According to PBE, neutral antimony on the indium site (site 1 of 4) in In4Al2As3Sb3 in P3m1 (36-atom supercell) (remark: doubtful) has a total spin magnetic moment of the cell of 0.222 μB and a highest spin magnetic moment among all atomic sites of 0.056 μB. At the LDA level, a tin-on-antimony substitution in half-Heusler LiZnSb (1 of 8 replaced) (remark: doubtful) shows a total spin magnetic moment of the cell of 0.005 μB and a highest spin magnetic moment among all atomic sites of 0.001 μB. At the LDA level, a phosphorus-on-sulfur substitution (site 3 of 3) in WMoS3Se in P3m1 (16.7% P-doped) (remark: doubtful) shows a total spin magnetic moment of the cell of 0.222 μB and a highest spin magnetic moment among all atomic sites of 0.062 μB. According to PBE, a neutral Cd vacancy (next to 3 Se and 1 Te) in Cd3SeTe2 in P3m1 (24-atom cell) (remark: doubtful: the moment doesn't fit the electron count, so bands are partly filled on this k-mesh) has a total spin magnetic moment of the cell of 0.831 μB and a highest spin magnetic moment among all atomic sites of 0.079 μB. According to r2SCAN, a neutral O vacancy (site 1 of 2) in CoTa2O6 in P42/mnm (36-atom cell) has a total spin magnetic moment of the cell of 10 μB and a highest spin magnetic moment among all atomic sites of 2.557 μB. According to revTPSS, Rh substituting for Ni (8-fold site) in IrCo2Ni3Al6 in Fmmm (1 in 6) (remark: doubtful) has a total spin magnetic moment of the cell of 3.229 μB and a highest spin magnetic moment among all atomic sites of 0.811 μB. According to LDA, a neutral chlorine-site vacancy in K2PtCl4 in P4/mmm (28-atom supercell) has a total spin magnetic moment of the cell of 0.998 μB and a highest spin magnetic moment among all atomic sites of 0.543 μB. At the PBE level, a silicon-on-aluminum substitution (next to 4 As) in In3Al2As4Sb in Cm (1 of 6 replaced) (remark: doubtful) shows a total spin magnetic moment of the cell of 0.483 μB and a highest spin magnetic moment among all atomic sites of 0.062 μB. At the PBE level, neutral zirconium on the antimony site in Zr2Co2PSb in R3m (24-atom supercell) shows a total spin magnetic moment of the cell of 0.902 μB and a highest spin magnetic moment among all atomic sites of 0.129 μB. According to r²SCAN+D3(BJ), Ge substituting for Al in InAlP2 in P-4m2 (1 in 8) (remark: doubtful) has a total spin magnetic moment of the cell of 0.137 μB and a highest spin magnetic moment among all atomic sites of 0.022 μB. According to rVV10, a neutral boron-site vacancy (site 2 of 2) in BN in P-6m2 (48-atom supercell) has a total spin magnetic moment of the cell of 3 μB and a highest spin magnetic moment among all atomic sites of 0.405 μB. According to r2SCAN, Sb substituting for Se in CdHg2SeTe2 in P3m1 (1 in 4) (remark: doubtful) has a total spin magnetic moment of the cell of 0.334 μB and a highest spin magnetic moment among all atomic sites of 0.041 μB. According to r²SCAN+rVV10, Br substituting for O in MnIn2O4 in I41/amd (1 in 16) (remark: doubtful) has a total spin magnetic moment of the cell of 0.042 μB and a highest spin magnetic moment among all atomic sites of 4.136 μB. According to PBE, a neutral As vacancy (site 2 of 2) in BaSrIn4As4 in P-3m1 (30-atom cell) (remark: doubtful) has a total spin magnetic moment of the cell of 0.234 μB and a highest spin magnetic moment among all atomic sites of 0.015 μB. According to PBE, a neutral Ti vacancy in Li4TiO4 in Cmcm (36-atom cell) has a total spin magnetic moment of the cell of 4 μB and a highest spin magnetic moment among all atomic sites of 0.687 μB. At the RPBE level, a neutral phosphorus-site vacancy in Al3PAs2 in I-4m2 (30-atom supercell) shows a total spin magnetic moment of the cell of 1 μB and a highest spin magnetic moment among all atomic sites of 0.035 μB. According to PBEsol, an antimony-on-titanium substitution in TiSe2O6 in P21/c (1 of 4 replaced) has a total spin magnetic moment of the cell of 1 μB and a highest spin magnetic moment among all atomic sites of 0.207 μB. According to PBEsol, a copper-on-mercury substitution in HgZnSeTe in R3m (1 of 7 replaced) (remark: doubtful) has a total spin magnetic moment of the cell of 0.203 μB and a highest spin magnetic moment among all atomic sites of 0.047 μB. At the r2SCAN level, Ga substituting for Pb (site 3 of 5) in Pb5Zr3Ti2O15 in Cm (1 in 5) shows a total spin magnetic moment of the cell of 1 μB and a highest spin magnetic moment among all atomic sites of 0.152 μB. According to PBE, a neutral aluminum-site vacancy in alpha-NaAlO2 ((0001) biaxial strain ε = +1.2% (indexed on the ordered crystal's axes), 28 atoms per cell) has a total spin magnetic moment of the cell of 3 μB and a highest spin magnetic moment among all atomic sites of 0.242 μB. According to PBEsol, Si substituting for N (site 3 of 6) in InGaN2 in P3m1 (1 in 18) has a total spin magnetic moment of the cell of 1.005 μB and a highest spin magnetic moment among all atomic sites of 0.161 μB. According to PBEsol, a nitrogen-on-oxygen substitution (4-fold site) in CdSnO3 in R32 (8.33% N-doped) has a total spin magnetic moment of the cell of 1 μB and a highest spin magnetic moment among all atomic sites of 0.428 μB. According to PBE+D3(BJ), a neutral nitrogen self-interstitial in β-Si3N4 (28-atom supercell) has a total spin magnetic moment of the cell of 1 μB and a highest spin magnetic moment among all atomic sites of 0.472 μB. At the PBE level, neutral aluminum on the antimony site in AlSb in F-43m (32-atom supercell) (remark: doubtful) shows a total spin magnetic moment of the cell of 0.250 μB and a highest spin magnetic moment among all atomic sites of 0.012 μB. At the PBE level, a neutral Ti vacancy (site 2 of 2) in Ti3GeO8 in P2/m (48-atom cell) (remark: doubtful) shows a total spin magnetic moment of the cell of 0.380 μB and a highest spin magnetic moment among all atomic sites of 0.025 μB. At the BLYP level, a neutral calcium-site vacancy in CaCl2 in Fm-3m (24-atom supercell) shows a total spin magnetic moment of the cell of 0.019 μB and a highest spin magnetic moment among all atomic sites of 0.001 μB. At the PBE level, a cobalt-on-ruthenium substitution in RuAsP in Pmn21 (1 of 8 replaced) (remark: doubtful) shows a total spin magnetic moment of the cell of 0.969 μB. According to PW91, a neutral chromium self-interstitial in corundum-type Cr2O3 (40-atom supercell) has a total spin magnetic moment of the cell of 0.025 μB and a highest spin magnetic moment among all atomic sites of 2.613 μB. At the PBEsol level, N substituting for O in cubic BaZrO3 in Pm-3m (16.7% N) shows a total spin magnetic moment of the cell of 1 μB. According to HSE03, a bromine-on-sulfur substitution (site 2 of 2) in alpha-NaS (16.7% Br-doped) (remark: doubtful) has a total spin magnetic moment of the cell of 0.333 μB and a highest spin magnetic moment among all atomic sites of 0.161 μB. At the PBEsol level, a nitrogen-on-oxygen substitution (site 3 of 3) in HfSn3O8 in C222 (4.17% N-doped) shows a total spin magnetic moment of the cell of 1 μB and a highest spin magnetic moment among all atomic sites of 0.681 μB. According to PBEsol, a lanthanum-on-gadolinium substitution in hexagonal Gd2O3 (1 of 12 replaced) has a total spin magnetic moment of the cell of 77 μB and a highest spin magnetic moment among all atomic sites of 6.767 μB.